crystal & symmetry & expt. & functional & result \\
\hline
RhAs$_2$ & Pnnm & RhAs2 (arsenopyrite, P21/c): density 8.15 g/cm³ (298 K) & r²SCAN & rigidity modulus 80.4 GPa; Young's modulus E 203 GPa; ν 0.26; crystallographic density D$_x$ 7.96 g/cm^3; bulk modulus of elasticity 139 GPa; A^U 1.4 \\
KAgFe$_2$I$_8$ & P$\bar{3}$ & - & r2SCAN+U+rVV10 & net magnetization 0.0 μ_B/atom \\
MoPdAu & I4mm & - & r²SCAN & EFG V$_{zz}$ (Mo) 2.28 ×10²¹ V/m²; Mo-site field-gradient asymmetry parameter 0.00; magnitude of C$_Q$(Mo) 1.21 MHz; highest Mo NQR frequency 0.364 MHz; EFG V$_{zz}$ (Pd) 1.08 ×10²¹ V/m²; Pd-site field-gradient asymmetry parameter 0.00 \\
CrRu$_3$P$_2$ & Pmc2$_1$ & - & r²SCAN & EFG V$_{zz}$ (Cr) -1.77 ×10²¹ V/m²; Cr-site field-gradient asymmetry parameter 0.31; magnitude of C$_Q$(Cr) 6.43 MHz; highest Cr NQR frequency 3.27 MHz \\
Tl$_2$AuInBr$_6$ & P1 & - & r2SCAN+rVV10 & energy spacing of the two uppermost valence bands 0.38 eV \\
TiFePt$_6$ & P4/mmm & - & r²SCAN & cell volume per atom 15 Å^3/atom \\
Cu$_5$AuZn$_4$ & P4/mmm & - & r²SCAN & density of states at the Fermi energy 0.25 per eV per atom \\
C$_4$H$_8$ErNO$_8$ & P2$_1$ & - & r2SCAN+rVV10 & rigidity modulus 19.2 GPa; Young's modulus E 49.6 GPa; ν 0.29; crystallographic density D$_x$ 2.96 g/cm^3; bulk modulus of elasticity 35.7 GPa; A^U 1.0 \\
Co$_2$O(AsO$_4$) & Pnnm & - & r2SCAN+U & electron effective mass along the c axis 0.61 m0; electron effective mass along [100] 16 m0; electron effective mass along the b axis 18 m0 \\
SrSmCuSe2S & Cmcm & - & r2SCAN shifted to the HSE06 gap & refractive index at 589 nm for light polarized along a 2.80; b-axis refractive index at 589 nm 2.72; index of refraction for c-polarized light (589 nm) 2.75 \\
Mn2Rh4GaAl & P4/mmm & - & r²SCAN & partial DOS of Mn 3d states at E$_F$ per eV and Mn atom 0.29; partial DOS of Rh 4d states at E$_F$ per eV and Rh atom 0.66; partial DOS of Ga 4s states at E$_F$ per eV and Ga atom 0.028; partial DOS of Ga 4p states at E$_F$ per eV and Ga atom 0.14; partial DOS of Al 3p states at E$_F$ per eV and Al atom 0.13 \\
Sr2SmNbO6 & P21/c & - & r²SCAN & electron effective mass along the b axis 0.78 m0; m$_e$* (3° from [100]) 0.93 m0; m$_e$* at 3° from the ab-plane normal 1.2 m0 \\